{"compound": "In8N3As4Sb", "space_group": "P3m1", "method": "PBEsol", "atomic volume [Å³/atom]": 23.7}
{"compound": "intermetallic Ag5RhPt2", "space_group": "P3m1, #156", "method": "PBEsol", "atomic volume [Å³/atom]": 15.7}
{"compound": "Y5PAs4", "space_group": "Immm, #71", "method": "PET-MAD-S 1.6 (machine-learned potential)", "atomic volume [Å³/atom]": 24.3}
{"compound": "scandium iridium tin germanide (Sc2Ir4SnGe)", "space_group": "P4/nmm, #129", "method": "PET-OMat-S (machine-learned potential)", "atomic volume [Å³/atom]": 16.2}